{"compound": "manganese metasilicate", "space_group": "R-3", "system": "+1.6% (0001) biaxial strain, out-of-plane dimension fixed", "method": "PBEsol+DMFT", "max. long-lived d moment (PM state) [Bohr magnetons]": 4.855, "largest instantaneous d-shell magnetic moment [Bohr magnetons]": 4.869}
{"compound": "V2MoCr", "space_group": "Fm-3m", "method": "PBEsol+DMFT", "max. long-lived d moment (PM state) [Bohr magnetons]": 0.316, "largest instantaneous d-shell magnetic moment [Bohr magnetons]": 2.068, "effective mass enhancement": 1.239}
{"compound": "TaNbW2", "space_group": "Fm-3m", "method": "PBEsol+DMFT", "max. long-lived d moment (PM state) [Bohr magnetons]": 0.033, "largest instantaneous d-shell magnetic moment [Bohr magnetons]": 1.700, "effective mass enhancement": 1.016}
{"compound": "Ru2CuAl3", "space_group": "P4/mmm", "method": "PBEsol+DMFT", "max. long-lived d moment (PM state) [Bohr magnetons]": 0.045, "largest instantaneous d-shell magnetic moment [Bohr magnetons]": 1.354, "effective mass enhancement": 1.079}
{"compound": "TaV3C4", "space_group": "Pm-3m", "method": "PBEsol+DMFT", "max. long-lived d moment (PM state) [Bohr magnetons]": 0.121, "largest instantaneous d-shell magnetic moment [Bohr magnetons]": 1.738, "effective mass enhancement": 1.191}
{"compound": "TiTaAuC", "space_group": "R3m", "method": "PBEsol+DMFT", "max. long-lived d moment (PM state) [Bohr magnetons]": 0.062, "largest instantaneous d-shell magnetic moment [Bohr magnetons]": 1.564, "effective mass enhancement": 1.071}
{"compound": "Zn2NiSi", "space_group": "P6_3/mmc", "method": "PBEsol+DMFT", "max. long-lived d moment (PM state) [Bohr magnetons]": 0.033, "largest instantaneous d-shell magnetic moment [Bohr magnetons]": 0.919, "effective mass enhancement": 1.065}
{"compound": "Mo2Al", "space_group": "P-3m1", "method": "PBEsol+DMFT", "max. long-lived d moment (PM state) [Bohr magnetons]": 0.090, "largest instantaneous d-shell magnetic moment [Bohr magnetons]": 1.729, "effective mass enhancement": 1.099}
{"compound": "Mo4Al", "space_group": "I4/m", "method": "PBEsol+DMFT", "max. long-lived d moment (PM state) [Bohr magnetons]": 0.073, "largest instantaneous d-shell magnetic moment [Bohr magnetons]": 1.747, "effective mass enhancement": 1.100}
{"compound": "VTiS3Se", "space_group": "P3m1", "method": "PBEsol+DMFT", "max. long-lived d moment (PM state) [Bohr magnetons]": 0.706, "largest instantaneous d-shell magnetic moment [Bohr magnetons]": 1.927, "effective mass enhancement": 1.655}
{"compound": "ErMnCo4", "space_group": "F-43m", "method": "PBEsol+DMFT", "max. long-lived d moment (PM state) [Bohr magnetons]": 3.755, "largest instantaneous d-shell magnetic moment [Bohr magnetons]": 3.870}
{"compound": "La2Ru2Zn", "space_group": "Immm", "method": "PBEsol+DMFT", "max. long-lived d moment (PM state) [Bohr magnetons]": 0.155, "largest instantaneous d-shell magnetic moment [Bohr magnetons]": 1.488, "effective mass enhancement": 1.210}
{"compound": "FeScF6", "space_group": "R-3", "method": "PBEsol+DMFT", "max. long-lived d moment (PM state) [Bohr magnetons]": 4.806, "largest instantaneous d-shell magnetic moment [Bohr magnetons]": 4.824}
{"compound": "Ti2As2TeSe", "space_group": "Imm2", "method": "PBEsol+DMFT", "max. long-lived d moment (PM state) [Bohr magnetons]": 0.033, "largest instantaneous d-shell magnetic moment [Bohr magnetons]": 1.590, "effective mass enhancement": 1.085}
{"compound": "Ti2Ge", "space_group": "P4/nmm", "method": "PBEsol+DMFT", "max. long-lived d moment (PM state) [Bohr magnetons]": 0.261, "largest instantaneous d-shell magnetic moment [Bohr magnetons]": 1.663, "effective mass enhancement": 1.279}
{"compound": "Ba2CuAuO4", "space_group": "P4/mmm", "method": "PBEsol+DMFT", "remark": "doubtful: the run may have ended in a false, metastable or unconverged electronic or spin state", "max. long-lived d moment (PM state) [Bohr magnetons]": 0.019, "largest instantaneous d-shell magnetic moment [Bohr magnetons]": 0.468, "effective mass enhancement": 1.001}
{"compound": "NbRhBi", "space_group": "F-43m", "method": "PBEsol+DMFT", "max. long-lived d moment (PM state) [Bohr magnetons]": 0.475, "largest instantaneous d-shell magnetic moment [Bohr magnetons]": 1.827, "effective mass enhancement": 1.261}
{"compound": "Rh3Au", "space_group": "Pm-3m", "method": "PBEsol+DMFT", "max. long-lived d moment (PM state) [Bohr magnetons]": 0.273, "largest instantaneous d-shell magnetic moment [Bohr magnetons]": 1.313, "effective mass enhancement": 1.331}
{"compound": "WCrO4", "space_group": "Immm", "method": "PBEsol+DMFT", "max. long-lived d moment (PM state) [Bohr magnetons]": 2.895, "largest instantaneous d-shell magnetic moment [Bohr magnetons]": 3.063}
{"compound": "TiAg2", "space_group": "P6/mmm", "method": "PBEsol+DMFT", "max. long-lived d moment (PM state) [Bohr magnetons]": 0.350, "largest instantaneous d-shell magnetic moment [Bohr magnetons]": 1.732, "effective mass enhancement": 1.295}
{"compound": "Rh2Sn3Pb", "space_group": "Fmm2", "system": "at 12 gigapascals", "method": "PBEsol+DMFT", "max. long-lived d moment (PM state) [Bohr magnetons]": 0.000, "largest instantaneous d-shell magnetic moment [Bohr magnetons]": 1.138, "effective mass enhancement": 1.053}
{"compound": "RuPtP", "space_group": "F-43m", "method": "PBEsol+DMFT", "max. long-lived d moment (PM state) [Bohr magnetons]": 0.054, "largest instantaneous d-shell magnetic moment [Bohr magnetons]": 1.458, "effective mass enhancement": 1.106}
{"compound": "Ti6HfAl", "space_group": "P-6m2", "system": "+1% (0001) biaxial strain, out-of-plane dimension fixed", "method": "PBEsol+DMFT", "max. long-lived d moment (PM state) [Bohr magnetons]": 0.174, "largest instantaneous d-shell magnetic moment [Bohr magnetons]": 1.676, "effective mass enhancement": 1.203}
{"compound": "VMo3N4", "space_group": "P-6m2", "system": "+3.6% shear strain between [0001] and [1-100]", "method": "PBEsol+DMFT", "max. long-lived d moment (PM state) [Bohr magnetons]": 0.081, "largest instantaneous d-shell magnetic moment [Bohr magnetons]": 1.672, "effective mass enhancement": 1.131}